Simulation summary

PBE0 gives TiGeO4 (I-4m2) (remark: doubtful: it includes the strain energy of another functional's geometry) an alloy formation enthalpy from the I41/amd parent compounds TiO2 and GeO2 of 16.96 meV/atom.